DFT results

With HSE, we obtain for MnPb2TeO6 [Fm-3m] (remark: not the ground state; without LO-TO splitting) a top zone-centre optical mode of 755 cm-1.

Calculations on MoV3Si2Ge2 [Pmm2] with HSE yield a N(E) within ~0.2 eV of E_F of 0.440 states/eV per atom.

With HSE03, we obtain for ordered Hf0.5Zr0.5VSn [Cmcm] a V/N of 19.2 Å3/atom.

With AK13, we obtain for TaAl2LiO6 [Pnnm] (remark: doubtful) an electron effective mass of 2.07 mₑ.